First-principles data

compound; symmetry; case; theory; surface energy per unit area [J m⁻²]
GaGe2Ir2; P-3m1, no. 164; (01-12) surface plane; r²SCAN; 1.11
InSm2Te; R-3m, no. 166; (10-14) surface plane; r2SCAN+rVV10; 0.82